niobium at the (101̄2)[12̄10] symmetric tilt grain boundary in hcp ruthenium, solute coverage of one atom per 0.69 nm²
functional: DFT (PBEsol)
remark: the same calculation in r2SCAN missed its lab check
segregation energy at the most stable site, relative to a substitutional site in bulk Ru (negative = favorable segregation): -0.62 eV